Computed values

Crystal; Space group; System; measured; Method; Calculated band gap [eV]
BaGeOsO6(11-20) surface; P312; t_film = 5.2 Å; -; HSE; 3.5
In3Ga3SeTe5; Cm; freestanding sheet, 1 ML; -; HISS; 2.3
PbO; P212121; (010) surface, 8.2 Å film; bulk PbO (phase not stated): band gap = 2.8 eV; HISS; 3.4
YSeF; P63/mmc; -; -; HSE; 2.7
RaAs2O6; P-31m; -; -; HISS; 6.2
CoS2Cl2; C2/m; -; -; HSE; 1.4
ordered RbCl0.8I0.2; I4/mmm; -; -; vdW-DF-cx; 4.2
AuAg(001) surface; Pmma; t_film = 10.0 Å; -; r²SCAN; 0.0
AuSnSbTe3(010) surface; P2_1/m; t_film = 6.4 Å; -; HISS; 0.9
Ru6Pt; R-3m; -; -; optB88-vdW; 0.0
YAgSeTe; C2/m; -; -; HSE; 2.3
Sr2IrPtSn4; Amm2; -; -; HSE; 0.0